Q: What does HSE give for MgS6Zn5 in C222, #21 (under uniaxial strain of -2% in the [001] direction)?
A: The theoretical bandgap energy is 3.49 eV.

Task: estimate the r²SCAN result for D0a MoNi3 (biaxially strained by +2.4% in the (001) plane, cell otherwise fixed).
Answer: theoretical bandgap energy 0.00 eV

Task: estimate the HSE result for Ge5Si5Sn6 in P3m1, #156 (biaxially strained by +2% in the (0001) plane, cell otherwise fixed).
Answer: theoretical bandgap energy 0.00 eV

Q: What does SevenNet-l3i5+D3(BJ) (machine-learned potential) give for NaMgSbI6 in P312?
A: The bulk modulus K is 20 GPa.